Computed values

When Pd₃In₂PCl (R3m, No. 160) is calculated with PBEsol, the density of states N(E) averaged over approximately EF ± 0.4 eV is 0.398 states/eV per atom.
When Hf substituting for Zr in ZrCuSi2 (P4/nmm) (25% Hf) is calculated with AM05, the density of states N(E) averaged over approximately EF ± 0.4 eV is 0.363 states/eV per atom.
We ran PBE+D3 on ordered Ge₀.₅Si₂.₅C (Pmm2, No. 25) and found that its density of states N(E) averaged over approximately EF ± 0.4 eV is 0.088 states/eV per atom.
When a Nᵢ⁰ center in WC-type niobium(III) nitride (36 atoms per supercell) is calculated with PBE, the density of states N(E) averaged over approximately EF ± 0.4 eV is 0.160 states/eV per atom.
We ran PBEsol on Co₃Ag (Pm3̄m, No. 221) and found that its density of states N(E) averaged over approximately EF ± 0.4 eV is 1.153 states/eV per atom, its spin polarization ratio near the Fermi energy is -75.66 %, its highest Γ-point phonon frequency of the simulation cell is 261.2 cm^-1, its largest atomic spin magnetic moment is 1.744 μB, its G_Hill is 86.92 GPa and its Young's modulus E in the Hill approximation is 226.1 GPa.
When Pd2Si (P-62m) is calculated with PW91, the density of states N(E) averaged over approximately EF ± 0.4 eV is 0.206 states/eV per atom.
When VRuCoNiSi₈ (Cm, No. 8) is calculated with MS2, the density of states N(E) averaged over approximately EF ± 0.4 eV is 0.348 states/eV per atom.
When Fe₂Co₂₁B₆ (Fm3̄m, No. 225) is calculated with PBE, the density of states N(E) averaged over approximately EF ± 0.4 eV is 1.055 states/eV per atom, the spin polarization ratio near the Fermi energy is -52.84 % and the largest atomic spin magnetic moment is 2.859 μB.
We ran PBEsol on a Va_Zr⁰ center (site 1 of 2) in ordered Hf₀.₄Zr₀.₆N (C2/m, No. 12) (30 atoms per supercell) and found that its density of states N(E) averaged over approximately EF ± 0.4 eV is 0.256 states/eV per atom.
We ran PBE on a neutral Si-on-Mo antisite in WMoSi4 (P4/mmm) (24-atom cell) and found that its density of states N(E) averaged over approximately EF ± 0.4 eV is 0.282 states/eV per atom.
When a N_C center (next to 5 Hf and 1 Ti) in Hf₂TiC₃ (I4/mmm, No. 139) (1/15 substitution) is calculated with r2SCAN, the density of states N(E) averaged over approximately EF ± 0.4 eV is 0.141 states/eV per atom.
When Si substituting for Nb in NbZrO4 (P-4m2) (under -2.4% of biaxial strain in the (001) plane, 1 in 4) is calculated with PBEsol (remark: doubtful), the density of states N(E) averaged over approximately EF ± 0.4 eV is 0.446 states/eV per atom.